Computed values

clean Mo(110), surface Mo atom (bonded to 10 Mo, and to N of the adsorbate; 0.1 Å above the adsorbate-free surface's top heavy atom) beside intact adsorbed SiH3(NEt2), θ = 0.89 nm⁻² by r2SCAN+rVV10 (remark: at best metastable, as a reacted form is lower) → smallest bond length d(Mo–Mo) 2.68 Å, longest Mo–Mo bond length 3.21 Å, substrate–adsorbate bond distance d(Mo–N) 2.33 Å